r2SCAN+rVV10 gives 1T-ZrS₂ monolayer, free-standing, with adjacent upper-face and lower-face S vacancies at minimum separation and one Mn atom (adsorption site, 46-atom periodic sheet) (remark: the spin state depends on the k-mesh) an energy of the highest occupied state referenced to the atom-side vacuum level of -5.04 eV and a LUMO energy relative to the vacuum level on the atom's side of -4.91 eV.
r2SCAN+rVV10 gives Ga,Ta-codoped polar orthorhombic Hf₀.₅Zr₀.₅O₂ (Pca2₁) with 6.25% Ga and 6.25% Ta on the cation sites (zero external stress, one special quasi-random Hf₁₄Zr₁₄Ga₂Ta₂O₆₄ cell, domain-wall-free switching with interchange of the spacer and polar layers) (remark: not checked against measurements) an E_reversed − E_initial (dopants fixed in place) of 9.0 meV per formula unit and a spontaneous polarisation along c, taken as half the switched charge of 49.4 μC/cm2.
r2SCAN+rVV10 predicts that the etch step *MoO2 + *F → MoO2F(g) (the Mo is an adatom, and takes F from the terrace) on Mo(110) bearing 0.9 terrace F per nm² (in-plane supercell area: 1.12 nm2) (remark: not checked against measurements) has an activation energy of 0.59 eV and a barrier for the reverse step, starting from the adsorbed products of 0.18 eV.
HSE06 on r2SCAN geometries gives an O atom (neighbours Ga at 1.80 Å (which has 3 O), Zn at 1.87 Å (4 O), Zn at 1.94 Å (4 O); 1.63 Å from the defect) at an O vacancy (charge +1; the missing O was bonded to 1 Ga and 2 Zn; nearest metals Ga at 1.5 Å, Zn at 2.1 Å, Zn at 2.2 Å, Ga at 2.9 Å and Ga at 3.2 Å) in amorphous gallium zinc oxide with an atomic Ga:Zn ratio of 1:1 (remark: not checked against measurements; a learned potential made the glass; this form is never the stable one in HSE06) an oxygen-17 isotropic hyperfine coupling (HFC) of -58.5 MHz, a smallest-magnitude principal value of the ¹⁷O hyperfine tensor of -45.8 MHz, an intermediate-magnitude principal value of the ¹⁷O hyperfine tensor of -46.4 MHz and a principal ¹⁷O HFCC (largest in magnitude) of -83.5 MHz.
GGA-PBEsol predicts that Sb on Nb's site in Nb (Im-3m) (remark: this method makes the host too soft in shear; this method missed its lab check) has a strain derivative of the formation energy under tensile biaxial strain in the (110) plane of -13 meV/% and a strain coefficient of the formation energy for uniaxial stress along [100], tension positive of -8 meV/%.
RPBE predicts that a single Co adatom on Co(0001) at −1.5% biaxial strain (remark: not checked against measurements) has a hopping diffusion barrier E_hop along the lowest-barrier direction of 0.121 eV.
GGA-PBEsol gives anatase TiO2 with 1 Al for Ti and 1 Cl for O in 8 formula units (lowest arrangement found, stress-free, space group P1, the ideal anatase cell's axes a ≤ b) (remark: the same calculation in PBEsol on the r2SCAN+rVV10 structure missed its lab check) an optical dielectric constant along the a axis of 6.31, an electronic dielectric constant ε∞ along b of 5.91 and an ε∞ along c of 5.87.
r2SCAN molecular dynamics gives one impact of a neutral 50 eV Ar atom on Si(100)-(2×1), with one H on each dimer atom (incident along the normal, on a line that passes 1.92 Å from Si 1.2 Å below the top and 0.14 Å from Si 2.5 Å below the top, slab at 0 K) (remark: not checked against measurements; the slab is thin for this impact; one trajectory, not a mean) a kinetic energy of the Si ejected from the back of 23.39 eV and an exit angle of the Si ejected from the back (from the normal) of 10 degrees.
transition-state theory on PBE0-D3(BJ) gives the gas-phase reaction Ti(C5Me5)(OiPr)3 → Ti(C5Me5)H(OiPr)2 + Me2CO (remark: not checked against measurements) a lg(k∞/s⁻¹) at T = 200 °C of -10.8, a lg(k∞/s⁻¹) at T = 300 °C of -6.6 and a lg(k∞/s⁻¹) at T = 400 °C of -3.6.
HISS predicts that Mg on Si's site next to interstitial H in α-quartz SiO2 (P3221) (net spin 1 μB at charge 0 and 0 μB at charge -1) (remark: one vibration describes it poorly; the carrier changes its orbital on the way; such barriers missed their lab check, and real ones can be far lower) has a Marcus barrier for hole capture in charge state -1 of 0.12 eV.
DD-PBE0 gives a substitutional nitrogen impurity (N_O) in an amorphous oxide of In and Zn in the atomic ratio 2:1 (O position with first-shell Zn at 1.96, 2.04 Å and In at 2.13, 2.20 Å in the undefected host, EF at the CB minimum, (1/2)N₂ and (1/2)O₂ as energy references) (remark: a learned potential made the glass; not checked against measurements, and a related check on crystals missed; one site in one model) a ΔEf (charge +1) of 5.81 eV and a ΔEf (charge -1) of 4.01 eV.
rev-vdW-DF2 gives AlH₃ on Al-terminated Al₃Ta(110) a ΔZPE of adsorption of 0.1 eV, a net atoms-in-molecules (AIM) charge of the adsorbate of -0.88 e, a ΔΦ_ads at an area of 1.4 nm² per adsorbate of 0.25 eV and a highest harmonic vibrational frequency of the adsorbate of 1845 1/cm.
CCSD(T)//ωB97X-D3(BJ) gives the gas-phase dissociative electron attachment e⁻ + SeHPh → SePh + H⁻ (remark: not checked against measurements) a reaction threshold energy from thermochemistry at 0 K of 2.35 eV.
LAK on r2SCAN geometries predicts that an In atom (bonded to 6 O at 2.10 to 2.45 Å) in amorphous oxide with a metal composition of In:Ga:Zn = 3:1:2 (quenched structure 2, no defects) (remark: such values missed their lab check, which had only other elements; a learned potential made the glass) has a ¹¹⁵In quadrupole coupling C_Q (eQV_zz/h) of -244 MHz.
r²SCAN gives an O atom (bonded to 1 Ga and 3 Zn; 2.85 Å from the defect) at an O vacancy holding two H (charge +2; as one H on metal and a hydroxyl; the missing O was bonded to 2 Ga and 1 Zn; nearest metals Ga at 1.4 Å, Zn at 1.9 Å, Ga at 2.3 Å, Zn at 3.6 Å and Zn at 3.6 Å) in amorphous gallium zinc oxide with an atomic Ga:Zn ratio of 1:5 (remark: not checked against measurements; a learned potential made the glass; includes a lasting rearrangement of the glass; without the cell's charged background, about 0.2 eV higher per unit of positive charge; with the core hole its sign may differ) an initial-state O 1s core-level shift (CLS) from the mean O binding energy in the defect-free film of 0.21 eV and an O 1s BE shift (initial state only, same atom, defective minus pristine) of 0.16 eV.
HSE06 on r2SCAN geometries gives Sn-substituted GaN (P63mc, Ga-site dopant fraction 2.08%, dopant density 9.2×10²⁰ cm⁻³) (periodic neutral impurities, r2SCAN lattice of the undoped host, spin-orbit coupling neglected) (remark: not checked against measurements) a ΔE_VBM (doped minus undoped, host cores aligned) of -0.034 eV, a valence-band-edge spectral weight after doping of 99 %, a proportion of the VBM wavefunction residing on Sn of 0.3 %, a conduction-band shift ΔEc relative to the undoped crystal, aligned at the host cores of -0.215 eV, an unfolded weight at the conduction band edge Ec of 97 % and an atom-projected weight of Sn at the conduction band edge EC of 3.1 %.
HSE06 on r2SCAN geometries predicts that the β polymorph of Ga₂O₃ (C2/m) with 9.5×10²⁰ zirconium atoms per cm³ in place of 2.5% of its gallium atoms (periodic supercell, dopant charge state q = 0, site next to 6 O, undoped r2SCAN cell parameters, SOC not included) (remark: this method missed its lab check) has an optical bandgap increase with EF raised rigidly in the undoped host bands to give the same electron count of 1.058 eV, a m*_opt (undoped host, rigid bands, same electron concentration) of 0.413 m_e and a ħω_p (unscreened, undoped host in the RBA, equal electron density) of 1.78 eV.
optB88-vdW//rev-vdW-DF2 gives a layer of adsorbed CN on the Si-terminated IrSi(011) slab (axes labelled so that b < a < c) (periodic surface cell of 1.57 square nanometres) (remark: not checked against measurements; the surface itself rearranges; lies above a mixture of thinner and denser layers in rev-vdW-DF2) a ΔEf per adsorbate at θ = 8.9 nm⁻² (ref. CH₄(g), NH₃(g), H₂(g)) of 2.54 eV.
r2SCAN-D4//PBE0-D3(BJ) gives the gas-phase reaction SiMe3(NHiPr) → SiMe3 + NHiPr (remark: not checked against measurements) a bond dissociation energy at 298 K (as an enthalpy) of 395.7 kJ/mol.
ωB97X-D3(BJ) gives gaseous Rh(C5Me5)(C2H4) (name: (ethylene)(pentamethylcyclopentadienyl)rhodium) a minimum Rh–C distance between central atom and ligand of 2.055 Å, a maximum centre-to-ligand Rh–C distance of 2.256 Å and a C2H4-Rh-C5Me5 angle of 146 degrees.
r2SCAN+rVV10//rev-vdW-DF2 gives CH₂CCHCHCHCHCHCH adsorbed on the Al-terminated θ-CuAl₂(001) surface (remark: the same calculation in rev-vdW-DF2 missed its lab check) a formation energy referenced to gas-phase CH₄ and H₂ of 8.83 eV.
ωB97X-D3(BJ) predicts that gaseous RhH(SiHCl2)(C2H4)Cp has an electric dipole magnitude of 4.64 D.
DFT-LDA predicts that TiO₂ (anatase, 8 f.u.) with Ti partially replaced by 4 Ga and 4 Ta (lowest-energy config. found, stress = 0, SG P2/c, ideal anatase axes, a ≤ b) (remark: not checked against measurements) has a lattice parameter a of 3.789 Å, a unit cell parameter b of 3.789 Å, a c of 9.930 Å, a V_cell/Z of 35.64 Å3 and a largest deviation of α, β or γ from 90° of 0.2 degrees.
r²SCAN predicts that Zr on Sc's site in L12 Al3Sc (Pm-3m) (remark: not checked against measurements) has a diagonal component of the isotropic elastic dipole tensor, P11 = P22 = P33 (positive for lattice expansion) of -0.2 eV.